Calculated properties

Compound & Symmetry & Theory & Lowest optical phonon at the zone centre (negative if imaginary) [cm⁻¹] \\
\hline
ZrS2I2 & P-1 & SevenNet-0+D3(BJ) (machine-learned potential) & 40.28 \\
Mg2GeO4 (magnesium orthogermanate) & I4/mmm, #139 & rigid-ion Morse (force field) & -148.2 \\